Calculated properties

At the PBEsol level, Ga2AlNAs2 (Imm2) (remark: doubtful) shows a Debye temperature from elastic constants of 392.8 K.

According to PET-MAD-S 1.6 (machine-learned potential), a 2D form of germanium(IV) selenide (biaxial in-plane strain ε = +0.8%) has a strain energy E_s of 1.454 meV/atom and a mean in-plane 2D stress (positive = tensile) of 0.763 N/m.

At the PBE+D3(BJ) level, rhombohedral Al2SeTe2 (R-3m) shows a formation energy from the elements of -0.43 eV/atom.

At the PBE level, cubic Sn4GeC3 (P-43m) shows a modulus of rigidity (Hill average) of 54.32 GPa, a VRH-averaged elastic modulus E of 135.7 GPa, an elastic constant C11 of 142.5 GPa, an elastic constant C12 of 63.72 GPa, an elastic constant C44 of 67.36 GPa and a Poisson's ratio (Voigt–Reuss–Hill average) of 0.249.